Computed values

Task: estimate the r²SCAN+rVV10 shifted to the HSE06 gap result for RhTe6Br3 in #167.
Answer: computed absorption onset relative to the band gap 0.23 eV, lowest photon energy with direct absorption coefficient α_dir ≥ 10 μm⁻¹ 2.15 eV, α_direct at λ = 589 nm 8.8 per μm and photovoltaic efficiency limit of a 0.5 μm film from direct optical transitions 21.0 %

Task: estimate the r²SCAN+rVV10 shifted to the HSE06 gap result for KPmTe4 in P4/nbm (remark: 4f levels left out).
Answer: computed absorption onset relative to the band gap 1.13 eV, lowest photon energy with direct absorption coefficient α_dir ≥ 10 μm⁻¹ 2.04 eV, α_direct at λ = 589 nm 14 per μm and photovoltaic efficiency limit of a 0.5 μm film from direct optical transitions 7.3 %

Task: estimate the r²SCAN shifted to the HSE06 gap result for Na8CmO6 in #2.
Answer: computed absorption onset relative to the band gap 0.04 eV, lowest photon energy with direct absorption coefficient α_dir ≥ 10 μm⁻¹ 1.73 eV, α_direct at λ = 589 nm 2.1 per μm and photovoltaic efficiency limit of a 0.5 μm film from direct optical transitions 25.1 %

Q: What does r²SCAN shifted to the HSE06 gap give for Gd2CoZnAs2O2 in P-4m2?
A: The computed absorption onset relative to the band gap is 0.72 eV, the lowest photon energy with direct absorption coefficient α_dir ≥ 10 μm⁻¹ is 2.28 eV, the α_direct at λ = 589 nm is 6.2 per μm and the photovoltaic efficiency limit of a 0.5 μm film from direct optical transitions is 13.6 %.

Task: estimate the r²SCAN shifted to the HSE06 gap result for the sodium silver thorium sulfide Na2Ag2ThS4 in #12.
Answer: computed absorption onset relative to the band gap 0.29 eV, lowest photon energy with direct absorption coefficient α_dir ≥ 10 μm⁻¹ 3.70 eV, α_direct at λ = 589 nm 0.00 per μm and photovoltaic efficiency limit of a 0.5 μm film from direct optical transitions 7.6 %

Task: estimate the r²SCAN+rVV10 shifted to the HSE06 gap result for In2Se2S in #109.
Answer: computed absorption onset relative to the band gap 0.04 eV, lowest photon energy with direct absorption coefficient α_dir ≥ 10 μm⁻¹ 3.44 eV, α_direct at λ = 589 nm 0.00 per μm and photovoltaic efficiency limit of a 0.5 μm film from direct optical transitions 13.8 %

Q: What does r²SCAN shifted to the HSE06 gap give for the sodium copper uranium selenide Na2Cu2USe4 in #12?
A: The computed absorption onset relative to the band gap is 0.45 eV, the lowest photon energy with direct absorption coefficient α_dir ≥ 10 μm⁻¹ is 2.28 eV, the α_direct at λ = 589 nm is 0.24 per μm and the photovoltaic efficiency limit of a 0.5 μm film from direct optical transitions is 16.6 %.

Task: estimate the r²SCAN shifted to the HSE06 gap result for the strontium manganese nitride SrMnN2 in #14.
Answer: computed absorption onset relative to the band gap 0.17 eV, lowest photon energy with direct absorption coefficient α_dir ≥ 10 μm⁻¹ 1.25 eV, α_direct at λ = 589 nm 35 per μm and photovoltaic efficiency limit of a 0.5 μm film from direct optical transitions 27.3 %

Q: What does r²SCAN shifted to the HSE06 gap give for Li2AgP4O12 in #2?
A: The computed absorption onset relative to the band gap is 0.03 eV, the lowest photon energy with direct absorption coefficient α_dir ≥ 10 μm⁻¹ is 2.51 eV, the α_direct at λ = 589 nm is 0.00 per μm and the photovoltaic efficiency limit of a 0.5 μm film from direct optical transitions is 3.3 %.

Task: estimate the r²SCAN+rVV10 shifted to the HSE06 gap result for the francium silver titanium selenide Fr2Ag2TiSe4 in #21.
Answer: computed absorption onset relative to the band gap 0.58 eV, lowest photon energy with direct absorption coefficient α_dir ≥ 10 μm⁻¹ 3.02 eV, α_direct at λ = 589 nm 0.00 per μm and photovoltaic efficiency limit of a 0.5 μm film from direct optical transitions 6.2 %

Task: estimate the r²SCAN shifted to the HSE06 gap result for the lithium cerium silver selenide LiCeAgSe3 in #11.
Answer: computed absorption onset relative to the band gap 0.03 eV, lowest photon energy with direct absorption coefficient α_dir ≥ 10 μm⁻¹ 1.26 eV, α_direct at λ = 589 nm 43 per μm and photovoltaic efficiency limit of a 0.5 μm film from direct optical transitions 25.4 %

Task: estimate the r²SCAN+rVV10 shifted to the HSE06 gap result for the sodium thorium tin telluride Na2ThSnTe4 in #10.
Answer: computed absorption onset relative to the band gap 0.82 eV, lowest photon energy with direct absorption coefficient α_dir ≥ 10 μm⁻¹ 2.28 eV, α_direct at λ = 589 nm 0.57 per μm and photovoltaic efficiency limit of a 0.5 μm film from direct optical transitions 12.9 %